Sc2Te3 (scandium(III) telluride) (R-3c), (10-11)-oriented surface, 8.9-Å-thick slab by DFT-LDA (remark: doubtful: it includes the strain energy of another functional's geometry) → surface energy 0.8 J/m2
Sr3ZrAl2O9 (P-3m1) by TM → density of states within about 0.4 eV of the Fermi level 0.544 states/eV per atom
SnPbHgO2Cl2 (Cm) by MS1 → volume 23 Å³/atom
SrMgPd2 (R-3m), (10-10)-oriented surface, 7.8-Å-thick slab by GGA-PBEsol → work function 3.2 eV